Relaxed structures from a DFT study of cyclo[CH2CH2CH2CHCHCH] adsorbed on Ir(100)

They can include metastable forms and reference structures, such as a clean host or a free molecule. Learned potentials proposed many of the starting structures, and made any amorphous part.

A slab (C6H9Ir80), relaxed in rev-vdW-DF2 with the first 48 atoms held:
95
Lattice="10.9144 0 0 0 10.9144 0 0 0 25" pbc="T T F"
Ir 0 0 6
Ir 2.729 0 6
Ir 5.457 0 6
Ir 8.186 0 6
Ir 0 2.729 6
Ir 2.729 2.729 6
Ir 5.457 2.729 6
Ir 8.186 2.729 6
Ir 0 5.457 6
Ir 2.729 5.457 6
Ir 5.457 5.457 6
Ir 8.186 5.457 6
Ir 0 8.186 6
Ir 2.729 8.186 6
Ir 5.457 8.186 6
Ir 8.186 8.186 6
Ir 1.364 1.364 7.929
Ir 4.093 1.364 7.929
Ir 6.822 1.364 7.929
Ir 9.55 1.364 7.929
Ir 1.364 4.093 7.929
Ir 4.093 4.093 7.929
Ir 6.822 4.093 7.929
Ir 9.55 4.093 7.929
Ir 1.364 6.822 7.929
Ir 4.093 6.822 7.929
Ir 6.822 6.822 7.929
Ir 9.55 6.822 7.929
Ir 1.364 9.55 7.929
Ir 4.093 9.55 7.929
Ir 6.822 9.55 7.929
Ir 9.55 9.55 7.929
Ir 0 0 9.859
Ir 2.729 0 9.859
Ir 5.457 0 9.859
Ir 8.186 0 9.859
Ir 0 2.729 9.859
Ir 2.729 2.729 9.859
Ir 5.457 2.729 9.859
Ir 8.186 2.729 9.859
Ir 0 5.457 9.859
Ir 2.729 5.457 9.859
Ir 5.457 5.457 9.859
Ir 8.186 5.457 9.859
Ir 0 8.186 9.859
Ir 2.729 8.186 9.859
Ir 5.457 8.186 9.859
Ir 8.186 8.186 9.859
Ir 1.359 1.36 11.816
Ir 4.089 1.361 11.826
Ir 6.822 1.363 11.827
Ir 9.542 1.37 11.837
Ir 1.361 4.09 11.812
Ir 4.091 4.093 11.827
Ir 6.828 4.1 11.818
Ir 9.544 4.084 11.831
Ir 1.368 6.827 11.812
Ir 4.098 6.814 11.837
Ir 6.813 6.816 11.831
Ir 9.552 6.824 11.809
Ir 4.088 9.545 11.816
Ir 6.819 9.547 11.812
Ir 1.365 9.55 11.816
Ir 9.555 9.554 11.812
Ir 2.728 -0.001 13.64
Ir 0.007 2.729 13.649
Ir 2.709 2.726 13.638
Ir 0.014 5.462 13.629
Ir 2.713 5.456 13.637
Ir 8.214 5.486 13.64
Ir 2.727 8.186 13.641
Ir 5.458 8.193 13.649
Ir 8.19 8.2 13.629
Ir 10.913 8.184 13.639
Ir 0 10.913 13.641
Ir 5.455 10.895 13.638
Ir 8.185 10.899 13.638
Ir 5.464 2.735 13.657
Ir 8.16 2.74 13.714
Ir 5.468 5.432 13.713
H 8.378 5.653 15.605
C 5.988 3.26 15.664
C 7.439 2.886 15.764
C 5.612 4.711 15.764
H 7.53 1.827 16.052
H 4.553 4.802 16.05
H 5.312 2.584 16.219
H 9.356 3.574 16.534
H 6.297 6.629 16.533
C 7.968 5.243 16.592
C 8.282 3.76 16.691
C 6.485 5.556 16.691
H 8.549 5.824 17.326
H 8.057 3.434 17.728
H 6.159 5.329 17.727

A slab (C6H9Ir80), relaxed in rev-vdW-DF2 with the first 48 atoms held:
95
Lattice="10.9144 0 0 0 10.9144 0 0 0 25" pbc="T T F"
Ir 0 0 6
Ir 2.729 0 6
Ir 5.457 0 6
Ir 8.186 0 6
Ir 0 2.729 6
Ir 2.729 2.729 6
Ir 5.457 2.729 6
Ir 8.186 2.729 6
Ir 0 5.457 6
Ir 2.729 5.457 6
Ir 5.457 5.457 6
Ir 8.186 5.457 6
Ir 0 8.186 6
Ir 2.729 8.186 6
Ir 5.457 8.186 6
Ir 8.186 8.186 6
Ir 1.364 1.364 7.929
Ir 4.093 1.364 7.929
Ir 6.822 1.364 7.929
Ir 9.55 1.364 7.929
Ir 1.364 4.093 7.929
Ir 4.093 4.093 7.929
Ir 6.822 4.093 7.929
Ir 9.55 4.093 7.929
Ir 1.364 6.822 7.929
Ir 4.093 6.822 7.929
Ir 6.822 6.822 7.929
Ir 9.55 6.822 7.929
Ir 1.364 9.55 7.929
Ir 4.093 9.55 7.929
Ir 6.822 9.55 7.929
Ir 9.55 9.55 7.929
Ir 0 0 9.859
Ir 2.729 0 9.859
Ir 5.457 0 9.859
Ir 8.186 0 9.859
Ir 0 2.729 9.859
Ir 2.729 2.729 9.859
Ir 5.457 2.729 9.859
Ir 8.186 2.729 9.859
Ir 0 5.457 9.859
Ir 2.729 5.457 9.859
Ir 5.457 5.457 9.859
Ir 8.186 5.457 9.859
Ir 0 8.186 9.859
Ir 2.729 8.186 9.859
Ir 5.457 8.186 9.859
Ir 8.186 8.186 9.859
Ir 1.372 1.364 11.814
Ir 4.103 1.355 11.836
Ir 6.82 1.364 11.824
Ir 9.557 1.375 11.803
Ir 1.361 4.09 11.811
Ir 4.094 4.092 11.813
Ir 6.821 4.096 11.818
Ir 9.553 4.096 11.812
Ir 1.363 6.814 11.804
Ir 4.107 6.835 11.832
Ir 6.81 6.834 11.838
Ir 9.543 6.817 11.811
Ir 1.365 9.547 11.805
Ir 9.551 9.55 11.804
Ir 4.106 9.549 11.856
Ir 6.814 9.55 11.858
Ir -0.001 -0.001 13.63
Ir 2.698 0.011 13.642
Ir 8.227 0.02 13.616
Ir 0.002 2.729 13.636
Ir 2.726 2.737 13.638
Ir 5.46 2.741 13.641
Ir 8.192 2.734 13.636
Ir 2.722 5.447 13.634
Ir 5.453 5.438 13.64
Ir 0 5.458 13.637
Ir 8.188 5.453 13.639
Ir 0.001 8.186 13.631
Ir 2.688 8.159 13.619
Ir 8.224 8.174 13.633
Ir 5.47 0.026 13.727
Ir 5.409 8.163 13.799
H 2.901 10.098 15.626
H 7.194 9.041 15.792
C 6.117 9.252 15.757
C 5.721 10.666 15.844
C 5.202 8.18 15.986
H 6.572 0.403 16.084
H 5.658 7.227 16.277
H 3.094 7.783 16.329
H 4.16 1.044 16.617
C 3.412 9.921 16.616
C 3.885 8.468 16.682
C 4.536 0.02 16.765
H 2.619 10.096 17.359
H 4.05 8.206 17.747
H 4.928 10.888 17.802

A slab (C6H9Ir80), relaxed in rev-vdW-DF2 with the first 48 atoms held:
95
Lattice="10.9144 0 0 0 10.9144 0 0 0 25" pbc="T T F"
Ir 0 0 6
Ir 2.729 0 6
Ir 5.457 0 6
Ir 8.186 0 6
Ir 0 2.729 6
Ir 2.729 2.729 6
Ir 5.457 2.729 6
Ir 8.186 2.729 6
Ir 0 5.457 6
Ir 2.729 5.457 6
Ir 5.457 5.457 6
Ir 8.186 5.457 6
Ir 0 8.186 6
Ir 2.729 8.186 6
Ir 5.457 8.186 6
Ir 8.186 8.186 6
Ir 1.364 1.364 7.929
Ir 4.093 1.364 7.929
Ir 6.822 1.364 7.929
Ir 9.55 1.364 7.929
Ir 1.364 4.093 7.929
Ir 4.093 4.093 7.929
Ir 6.822 4.093 7.929
Ir 9.55 4.093 7.929
Ir 1.364 6.822 7.929
Ir 4.093 6.822 7.929
Ir 6.822 6.822 7.929
Ir 9.55 6.822 7.929
Ir 1.364 9.55 7.929
Ir 4.093 9.55 7.929
Ir 6.822 9.55 7.929
Ir 9.55 9.55 7.929
Ir 0 0 9.859
Ir 2.729 0 9.859
Ir 5.457 0 9.859
Ir 8.186 0 9.859
Ir 0 2.729 9.859
Ir 2.729 2.729 9.859
Ir 5.457 2.729 9.859
Ir 8.186 2.729 9.859
Ir 0 5.457 9.859
Ir 2.729 5.457 9.859
Ir 5.457 5.457 9.859
Ir 8.186 5.457 9.859
Ir 0 8.186 9.859
Ir 2.729 8.186 9.859
Ir 5.457 8.186 9.859
Ir 8.186 8.186 9.859
Ir 1.372 1.364 11.808
Ir 4.093 1.364 11.813
Ir 6.814 1.364 11.808
Ir 9.55 1.367 11.806
Ir 1.359 4.096 11.827
Ir 4.093 4.092 11.816
Ir 6.827 4.097 11.827
Ir 1.352 6.811 11.834
Ir 4.093 6.823 11.811
Ir 6.833 6.811 11.834
Ir 1.365 9.547 11.81
Ir 6.821 9.547 11.81
Ir 9.55 9.548 11.809
Ir 4.093 9.558 11.807
Ir 9.55 4.105 11.86
Ir 9.55 6.814 11.856
Ir -0.001 0.008 13.631
Ir 2.729 0 13.637
Ir 5.456 0 13.637
Ir 8.187 0.008 13.631
Ir 0.013 2.696 13.629
Ir 2.732 2.726 13.638
Ir 5.453 2.726 13.638
Ir 8.172 2.696 13.629
Ir 2.747 5.459 13.636
Ir 5.437 5.459 13.636
Ir 0.021 8.226 13.649
Ir 2.743 8.192 13.632
Ir 5.443 8.192 13.632
Ir 8.165 8.227 13.648
Ir 0.039 5.469 13.746
Ir 8.146 5.472 13.749
H 8.259 7.883 15.7
H 10.854 7.867 15.697
H 9.532 3.901 15.834
C 9.539 4.992 15.768
C 8.269 5.672 15.891
C 10.818 5.656 15.887
H 0.703 5.005 16.258
H 7.46 5.032 16.261
C 8.292 7.069 16.495
C 10.814 7.053 16.492
H 0.822 7.213 17.071
H 7.373 7.241 17.076
C 9.555 7.315 17.321
H 9.563 8.346 17.707
H 9.551 6.637 18.195

A slab (C6H9Ir80), relaxed in rev-vdW-DF2 with the first 48 atoms held:
95
Lattice="10.9144 0 0 0 10.9144 0 0 0 25" pbc="T T F"
Ir 0 0 6
Ir 2.729 0 6
Ir 5.457 0 6
Ir 8.186 0 6
Ir 0 2.729 6
Ir 2.729 2.729 6
Ir 5.457 2.729 6
Ir 8.186 2.729 6
Ir 0 5.457 6
Ir 2.729 5.457 6
Ir 5.457 5.457 6
Ir 8.186 5.457 6
Ir 0 8.186 6
Ir 2.729 8.186 6
Ir 5.457 8.186 6
Ir 8.186 8.186 6
Ir 1.364 1.364 7.929
Ir 4.093 1.364 7.929
Ir 6.822 1.364 7.929
Ir 9.55 1.364 7.929
Ir 1.364 4.093 7.929
Ir 4.093 4.093 7.929
Ir 6.822 4.093 7.929
Ir 9.55 4.093 7.929
Ir 1.364 6.822 7.929
Ir 4.093 6.822 7.929
Ir 6.822 6.822 7.929
Ir 9.55 6.822 7.929
Ir 1.364 9.55 7.929
Ir 4.093 9.55 7.929
Ir 6.822 9.55 7.929
Ir 9.55 9.55 7.929
Ir 0 0 9.859
Ir 2.729 0 9.859
Ir 5.457 0 9.859
Ir 8.186 0 9.859
Ir 0 2.729 9.859
Ir 2.729 2.729 9.859
Ir 5.457 2.729 9.859
Ir 8.186 2.729 9.859
Ir 0 5.457 9.859
Ir 2.729 5.457 9.859
Ir 5.457 5.457 9.859
Ir 8.186 5.457 9.859
Ir 0 8.186 9.859
Ir 2.729 8.186 9.859
Ir 5.457 8.186 9.859
Ir 8.186 8.186 9.859
Ir 1.363 1.362 11.814
Ir 4.096 1.369 11.814
Ir 6.821 1.366 11.815
Ir 9.546 1.365 11.816
Ir 1.365 4.091 11.826
Ir 4.089 4.094 11.832
Ir 6.82 4.087 11.814
Ir 9.548 4.092 11.828
Ir 1.368 6.829 11.819
Ir 4.089 6.811 11.829
Ir 6.819 6.819 11.812
Ir 9.549 6.82 11.827
Ir 1.361 9.542 11.836
Ir 9.555 9.547 11.833
Ir 4.093 9.55 11.812
Ir 6.825 9.558 11.809
Ir 2.732 0.015 13.634
Ir 8.184 0.002 13.64
Ir 10.912 0.011 13.646
Ir -0.001 2.712 13.64
Ir 2.728 2.716 13.641
Ir 5.458 2.729 13.64
Ir 8.185 2.728 13.64
Ir 5.464 5.458 13.644
Ir 8.166 5.455 13.638
Ir 5.476 8.19 13.627
Ir 8.166 8.187 13.633
Ir 5.457 10.913 13.639
Ir 0.012 5.47 13.662
Ir 2.708 5.471 13.706
Ir 2.754 8.223 13.656
Ir 10.906 8.168 13.707
H 3.087 7.852 15.572
C 2.046 5.87 15.727
C 0.563 6.076 15.658
C 0.039 7.478 15.762
H 9.88 7.447 16
H 2.291 4.916 16.222
H 10.893 5.325 16.216
H 1.156 9.33 16.166
C 2.813 7.029 16.339
H 3.804 6.703 16.688
C 0.788 8.442 16.708
C 1.979 7.763 17.386
H 0.072 8.821 17.456
H 2.594 8.508 17.915
H 1.631 7.03 18.136

A slab (C6H9Ir80), relaxed in rev-vdW-DF2 with the first 48 atoms held:
95
Lattice="10.9144 0 0 0 10.9144 0 0 0 25" pbc="T T F"
Ir 0 0 6
Ir 2.729 0 6
Ir 5.457 0 6
Ir 8.186 0 6
Ir 0 2.729 6
Ir 2.729 2.729 6
Ir 5.457 2.729 6
Ir 8.186 2.729 6
Ir 0 5.457 6
Ir 2.729 5.457 6
Ir 5.457 5.457 6
Ir 8.186 5.457 6
Ir 0 8.186 6
Ir 2.729 8.186 6
Ir 5.457 8.186 6
Ir 8.186 8.186 6
Ir 1.364 1.364 7.929
Ir 4.093 1.364 7.929
Ir 6.822 1.364 7.929
Ir 9.55 1.364 7.929
Ir 1.364 4.093 7.929
Ir 4.093 4.093 7.929
Ir 6.822 4.093 7.929
Ir 9.55 4.093 7.929
Ir 1.364 6.822 7.929
Ir 4.093 6.822 7.929
Ir 6.822 6.822 7.929
Ir 9.55 6.822 7.929
Ir 1.364 9.55 7.929
Ir 4.093 9.55 7.929
Ir 6.822 9.55 7.929
Ir 9.55 9.55 7.929
Ir 0 0 9.859
Ir 2.729 0 9.859
Ir 5.457 0 9.859
Ir 8.186 0 9.859
Ir 0 2.729 9.859
Ir 2.729 2.729 9.859
Ir 5.457 2.729 9.859
Ir 8.186 2.729 9.859
Ir 0 5.457 9.859
Ir 2.729 5.457 9.859
Ir 5.457 5.457 9.859
Ir 8.186 5.457 9.859
Ir 0 8.186 9.859
Ir 2.729 8.186 9.859
Ir 5.457 8.186 9.859
Ir 8.186 8.186 9.859
Ir 1.357 1.363 11.805
Ir 4.092 1.364 11.807
Ir 6.825 1.363 11.808
Ir 9.551 1.365 11.812
Ir 1.373 4.103 11.822
Ir 4.101 4.093 11.818
Ir 6.821 4.095 11.818
Ir 9.55 4.093 11.814
Ir 1.369 6.817 11.823
Ir 4.089 6.833 11.837
Ir 6.809 6.821 11.833
Ir 9.546 6.822 11.816
Ir 1.379 9.537 11.825
Ir 6.811 9.535 11.828
Ir 4.094 9.555 11.824
Ir 9.551 9.553 11.81
Ir 2.726 0.018 13.634
Ir 5.461 0.025 13.629
Ir 8.19 0.008 13.635
Ir 10.912 0.004 13.639
Ir 2.727 2.704 13.629
Ir 5.459 2.722 13.634
Ir 8.183 2.728 13.637
Ir 10.909 2.724 13.637
Ir 8.18 5.452 13.639
Ir 10.893 5.452 13.638
Ir 8.212 8.19 13.631
Ir 10.905 8.186 13.635
Ir 2.669 5.391 13.695
Ir 5.448 5.456 13.703
Ir 2.665 8.228 13.696
Ir 5.531 8.228 13.767
H 3.123 5.623 15.444
C 4.263 6.005 15.393
C 4.218 7.498 15.372
H 3.195 7.998 15.58
C 5.354 8.227 15.899
H 7.072 6.9 16.118
H 5.149 9.247 16.243
H 5.592 4.587 16.387
C 4.864 5.361 16.68
C 6.336 7.434 16.745
H 4.069 4.838 17.237
H 6.903 8.121 17.39
C 5.544 6.409 17.574
H 4.784 6.943 18.17
H 6.21 5.896 18.284
